Simulation summary

compound & symmetry & functional & result \\
\hline
Br6CuSbTl & C2, #5 & r2SCAN+rVV10 & electron effective mass m_n* (density of states) 9.6 m_0; effective density of states in the conduction band at 300 K 7.4e+20 cm^-3; energy separation to the next conduction band of the same spin 2.24 eV; effective hole mass 2.4 m_0; m_dh* 4.2 m_0; effective density of states at the valence band edge at 300 K 2.1e+20 cm^-3 \\
GeSe3Sr & P21/c, #14 & HSE06 & computed E_g 1.29 eV \\